First-principles data

perovskite thulium cobaltite
functional: PBE
formation energy: -2.33 eV/atom

Fe4HfN5 (space group I-4)
functional: r2SCAN
formation energy: -0.47 eV/atom

La₂NiRuO₆ (space group R-3)
functional: r2SCAN+U
formation energy: -2.59 eV/atom

scandium chromite (space group R3c)
functional: r2SCAN
formation energy: -3.11 eV/atom